Simulation summary

ordered WS1.5Se0.5 (P-6m2, no. 187), P-6m2 ordering, 15% unlike pairs by MACE-MPA-0+D3(BJ) (machine-learned potential) => energy relative to the P3m1 ordering 1.906 meV per atom